| compound | symmetry | system | theory | remark | result |
|---|---|---|---|---|---|
| monoclinic hafnium titanium palladium antimonide Hf2Ti4PdSb | Pm | - | LAK | doubtful: it includes the strain energy of another functional's geometry | energy of mixing from Ti6PdSb and Hf6PdSb in the Pm-3 structure 19.11 meV/atom |
| monoclinic In4Al3As2Sb5 | Cm | Al-site Sn (next to 4 Sb), substituted fraction x = 1/9 | DFT-PBEsol | - | substitution energy 0.75 eV |
| orthorhombic intermetallic Y4Au3Al | Pmm2 | Au-site Cu (site 1 of 3), substituted fraction x = 1/12 | DFT (r2SCAN) | - | lattice constant a 3.773 Å; lattice constant b 4.570 Å; lattice constant c 11.12 Å; mean distance from the doped site to its 9 nearest neighbours 2.977 Å; change in volume per atom -0.574 % |
| tetragonal lanthanum tantalum oxide LaTaO4(001) surface | I41/a | d_slab = 11.5 Å | HSEsol | - | theoretical band gap 5.89 eV |
| rhombohedral GeSb3 | R-3m | - | DFT (r2SCAN) | - | volume 28.9 Å³/atom |
| tetragonal strontium copper rhodium antimonide SrCuRhSb2(100) surface | P4/nmm | d_slab = 6.8 Å | WC | - | density of states within about 0.2 eV of the Fermi level 0.509 states/eV per atom |
| Sn3GeSi2 | Cm | (010) surface, 8.5 Å film, hydrogen-capped | DFT (LDA) | - | ionization energy 4.53 eV |
| orthorhombic intermetallic Ru5PdGa6 | Immm | - | DFT (r2SCAN) | - | energy of formation -0.41 eV/atom |
| rocksalt MnN | Fm-3m | Mn-site Nb, substituted fraction x = 1/16 | hybrid DFT (HSE06) | not the ground state | net spin moment of the cell 57.09 μB; largest spin moment on one atom 3.766 μB |
| TiAlNb2C4 | C2/m | (010) surface, 4.6 Å film | r2SCAN+SOC | - | density of states within about 0.2 eV of the Fermi level 0.450 states/eV per atom |
| monoclinic hafnium zirconium tantalum selenide HfZr2TaSe8 | C2/m | Se-site Cl (site 4 of 4), substituted fraction x = 1/16 | rev-vdW-DF2 | - | density of states within about 0.4 eV of the Fermi level 0.382 states/eV per atom |
| hexagonal barium silicide BaSi2 | P6/mmm | Ba-site K, substituted fraction x = 1/12 | N12 | - | density of states within about 0.4 eV of the Fermi level 0.479 states/eV per atom |
| trigonal silver rhodium bromide Ag2RhBr6 | P-31m | isolated sheet, 2 ML | r2SCAN+D3(BJ) | - | mean distance to the nearest neighbour 2.557 Å; height between the outermost atoms 8.913 Å; mean spacing of the layers 5.996 Å |
| VRh | Cmmm | - | BEEF-vdW | doubtful: it includes the strain energy of another functional's geometry | energy of formation -0.36 eV/atom |
| InGa2Al3P6 | P3m1 | neutral Al-on-In antisite, 48-atom cell, from the pure elements | WC | doubtful: it includes the strain energy of another functional's geometry | defect formation energy -1.00 eV |
| rhombohedral intermetallic Sc4Pd2AgIn(10-10) surface | R-3m | d_slab = 5.5 Å | DFT (r2SCAN) | - | surface energy 1.32 J/m2 |
| tetragonal KNaCdSnS4(100) surface | I-4 | d_slab = 10.5 Å | hybrid DFT (HSE06) | - | theoretical smallest direct gap 2.963 eV |
| CaScBi2 | R-3m | (11-20) surface, 12.7 Å film | hybrid DFT (HSE06) | - | work function 4.52 eV |
| tetragonal intermetallic Zr4CoGa | P4/mcc | neutral antisite Zr on the Ga sublattice, 24-atom supercell, elemental reference states | DFT-PBEsol | - | defect formation energy 1.83 eV |
| monoclinic indium gallium aluminum antimonide InGaAlSb3 | Cm | neutral vacant Ga site, 36-atom supercell, elemental reference states | DFT (r2SCAN) | doubtful | defect formation energy 2.60 eV |
| orthorhombic cadmium chloride CdCl2 | Fdd2 | - | DFT (r2SCAN) | - | mean electron mass 0.45 m_e |
| YZrP2 | R-3m | (10-10) surface, 5.5 Å film | r2SCAN+D3(BJ) | - | density of states within about 0.2 eV of the Fermi level 0.750 states/eV per atom |
| tetragonal MoSi7C8 | I-4m2 | Si-site Sb (site 1 of 2), substituted fraction x = 1/14 | HSEsol | - | density of states within about 0.4 eV of the Fermi level 0.133 states/eV per atom; spin polarisation near the Fermi level 10.27 %; net spin moment of the cell 4.263 μB; largest spin moment on one atom 1.159 μB |
| orthorhombic intermetallic Co2PtNi3(010) surface | Amm2 | d_slab = 5.1 Å | HSEsol | doubtful: the run may have ended in a false, metastable or unconverged electronic or spin state | work function 4.53 eV |